Calculated properties

* 3C-SiC [F-43m], Au_Si center, 3C polytype, charge +2, spin 1/2, about C3v symmetry, nucleus: Si with 4 C at 1.88 to 1.89 Å, 3.43 Å from the atom with the most spin, mean of 3 alike: DD-PBE0 on HSE06 geometries (remark: the isotropic part lacks core polarization) ²⁹Si isotropic hf coupling (Axx + Ayy + Azz)/3 2.44 MHz, b(²⁹Si) (A∥ = a + 2b) -0.22 MHz